Compound  Space group  Case  Method  Variation of reflectance R with polarisation at 555 nm [points]
SrY3Te4  I4/mmm  -  DFT-r2SCAN  1
Cs6InO3  C2/m  wavelength: 555, thickness: 200  r2SCAN+rVV10  2